near-interface carbon interstitial in Al2O3/4H-SiC(0001), 1.0 Å into the amorphous Al2O3 from interface 1, the Si face, (0001), of 4H-SiC against Al2O3, bonded to 1 O + 1 Si at charge +2, bonded to 1 Al + 1 H + 1 O + 1 Si at charge -2
functional: HSE06 hybrid DFT
remark: one site in one model; the glass itself may hold the carrier; includes a wider rearrangement of the stack; the defect moves or rebonds away from this site; not converged with the cell's size; this method missed its lab check
transition level above valence band of 4H-SiC (-1/-2): 2.77 eV
transition level below conduction band of 4H-SiC (-1/-2): 0.37 eV
transition level above valence band of amorphous Al2O3 (-1/-2): 4.48 eV
transition level below conduction band of amorphous Al2O3 (-1/-2): 0.96 eV